compound  space group  theory  result
monoclinic C15H11N3O3  Cc, No. 9  r2SCAN+rVV10  C46 -0.3 GPa
C16H16  P21/c  r2SCAN+rVV10  NN C–H separation 1.09 Å; shortest C–C bond length 1.38 Å
orthorhombic LaHf2CuP4  Cmcm, No. 63  r²SCAN  unscreened free-electron (Drude) plasma energy 1.79 eV; lowest principal unscreened plasma frequency 1.68 eV; lowest plasmon frequency 17.23 eV; solar absorptance αs (opaque) 55 %; T_lum (film thickness 10 nm) 21 %; width of the hyperbolic region 0.00 eV
monoclinic Sc4ZrCo  C2/m, No. 12  r²SCAN  EFG tensor eigenvalue Vzz for Zr 5.31 ×10²¹ V/m²; Zr quadrupolar asymmetry parameter ηQ 0.30; modulus of the zirconium nuclear quadrupole coupling e²Qq/h 22.6 MHz; highest pure quadrupole resonance frequency of zirconium 6.67 MHz; EFG tensor eigenvalue Vzz for Co -3.04 ×10²¹ V/m²; Co quadrupolar asymmetry parameter ηQ 0.26
Li3Y(BO3)2  P21/c  r²SCAN  NN B–O separation 1.36 Å; NN Li–O separation 1.86 Å; NN Y–O separation 2.28 Å
CaMn2(P2O7)2  P1  r2SCAN+U  average Bader volume of Ca 13.3 Å3; average Bader volume of Mn 9.4 Å3; average Bader volume of P 2.9 Å3; average Bader volume of O 16.6 Å3
tetragonal Sc2IrAu  P4/mmm, No. 123  r²SCAN  NN Sc–Au separation 2.86 Å; NN Sc–Ir separation 2.86 Å
monoclinic RbCdAsO4  P21/m, No. 11  r²SCAN  ⟨q_Bader⟩(Rb) 0.89 e; ⟨q_Bader⟩(Cd) 1.35 e; ⟨q_Bader⟩(As) 2.74 e; ⟨q_Bader⟩(O) -1.25 e